crystal & symmetry & method & result \\
\hline
KH$_2$I & Pmmn, #59 & EV93 & hole mass (harmonic mean over directions) 1.631 m_e \\
ordered Ta$_{0.75}$Nb$_{0.25}$Ru & Imm2, #44 & PBEsol & density of states within about 0.4 eV of the Fermi level 0.867 states/eV per atom; shear modulus (Hill average) 62.98 GPa; Young's modulus (Hill average) 175.2 GPa; highest zone-centre vibration of the computed cell 236.3 cm⁻¹; energy of mixing from TaRu and NbRu in the Cmmm structure -0.093 meV/atom; Poisson's ratio (Hill average) 0.391 \\